r²SCAN+rVV10 predicts that Ba₂NiCu(112̄0) surface in R3m (8.6 Å film) has a N(E) within ~0.2 eV of EF of 0.799 states/eV per atom. DFT-PBEsol gives the (010) surface of VCr in Imma (8.1 Å film) a N(E) within ~0.2 eV of EF of 1.034 states/eV per atom. DFT-PBEsol gives SrMnSi(1 0 0) surface in P4/nmm (5.9 Å film) a N(E) within ~0.2 eV of EF of 0.901 states/eV per atom, a spin polarization ratio near the Fermi energy of 7.19 % and a maximum site-projected spin moment of 2.143 μB. DFT-PBEsol gives La₂AuGe(1 1 0) surface in Fm3̄m (10.5 Å film) a N(E) within ~0.2 eV of EF of 0.879 states/eV per atom. DFT-PBEsol gives Rh4Ni5 in I4/mmm a N(E) within ~0.2 eV of EF of 1.615 states/eV per atom, a spin polarization ratio near the Fermi energy of -11.76 %, a Voigt–Reuss–Hill shear modulus of 117.4 GPa, an E_Hill of 304.0 GPa, a c11 of 425.5 GPa and a c12 of 131.5 GPa. DFT-HSE06 gives Ca₂Zn₃Al(0 1 0) surface in Cm (8.9 Å film) a N(E) within ~0.2 eV of EF of 0.461 states/eV per atom. DFT-r2SCAN gives CaNi₂Ga(101̄0) surface in P6₃/mmc (3.5 Å film) (remark: doubtful) a N(E) within ~0.2 eV of EF of 0.838 states/eV per atom. DFT (LDA) predicts that a thin film exposing the (001) face of CaIn₂Ir₄Sn₄ (about 14 Å thick (on the ordered crystal's own axes), with Ge for the outermost Sn) has a N(E) within ~0.2 eV of EF of 0.442 states/eV per atom. v2-sregTM gives BaCuBi in P6̄m2 a N(E) within ~0.2 eV of EF of 0.300 states/eV per atom and a mean Fermi velocity ⟨vF⟩ of 2.217 10⁵ m/s. DFT (LDA) predicts that a thin film exposing the (112̄0) face of ScInAl (about 14 Å thick, with Ga for the outermost Al) has a N(E) within ~0.2 eV of EF of 0.531 states/eV per atom. DFT-r2SCAN predicts that Hf₂Si(101̄0) surface in P6̄2m (6.3 Å film) has a N(E) within ~0.2 eV of EF of 1.184 states/eV per atom. DFT-r2SCAN gives Mg₂Au₉(0 0 1) surface in C2/m (18.7 Å film) a N(E) within ~0.2 eV of EF of 0.269 states/eV per atom.